r²SCAN+rVV10 run on non-crystalline Si0.5B0.22Na0.18Al0.1O1.57 (remark: a learned potential made the glass) finished: optical relative permittivity ε_opt = 2.18, relative permittivity εr (static) = 4.96
r²SCAN+rVV10 run on a-TaLaOx (Ta:La = 88:12) (remark: a learned potential made the glass) finished: optical relative permittivity ε_opt = 4.19, relative permittivity εr (static) = 19.3
r²SCAN+rVV10 run on non-crystalline Ta0.4Zr0.4Ge0.2O2.2 (remark: a learned potential made the glass) finished: optical relative permittivity ε_opt = 4.23, relative permittivity εr (static) = 17.9
r²SCAN+rVV10 run on amorphous Ta70Zr30 oxide (remark: a learned potential made the glass) finished: optical relative permittivity ε_opt = 4.48, relative permittivity εr (static) = 21.2